[DFT (r2SCAN)] Mg5Fe2O8 [P-3m1]: magnetisation with non-collinear order allowed = 0.00 T, resultant moment per magnetic site with spin orientations relaxed = 0.00 μB
[DFT (r2SCAN)] Co2Zr2TaN5 [P-3m1]: computed E_gap = 0.48 eV
[DFT (r2SCAN)] ReTaB [Pmma]: modulus of rigidity = 202 GPa, modulus of elasticity in tension = 504 GPa
[the RPA on two polymorphs] alpha-triberyllium dinitride: random-phase approximation (RPA) correction to the energy with respect to the initial structure = 0.0 meV atom⁻¹, energy above the starting polymorph (RPA) = 0.0 meV atom⁻¹, additional stabilization from the RPA relative to the starting structure = 0.0 meV atom⁻¹
[DFT (r2SCAN)] CuAl3O6 [P-1]: magnetic moment per atom = 0.00 Bohr magnetons per atom
[DFT (r2SCAN)] VPd3S [Cc]: computed E_gap = 0.00 eV
[DFT (r2SCAN)] AgHg3Si2OF13 [R3m]: heat of formation = -2.29 eV per atom
[r²SCAN+U] CuAl2O4 [P42/mcm]: compression modulus = 135 GPa
[DFT (r2SCAN)] CrLu3Pr3SbTe (0001) [P-62m]: γ_surf = 0.97 J/m2
[DFT (r2SCAN)] RuFe3Y2 (21-31) [R-3m]: γ_surf = 1.71 J/m2
[r²SCAN+U] Ba11Fe6O38As8 [R-3m]: energy gain of noncollinear order over the lowest collinear state = 25.0 meV per magnetic atom, energy gain of noncollinear order at fixed geometry = 30.5 meV per magnetic atom, stabilisation energy of the lowest-energy order found (collinear or non-collinear) with respect to the candidate's own magnetic order = 25.0 meV per magnetic atom, energy of the FM state above the lowest magnetic order (collinear or noncollinear) = 260 meV per magnetic atom
[HSEsol] Li4HgS3 [Cc]: computed direct band gap = 2.99 eV, calculated density = 3.55 g/cm³, decomposition energy ΔE_d (compound minus competing phases) = 76 meV atom⁻¹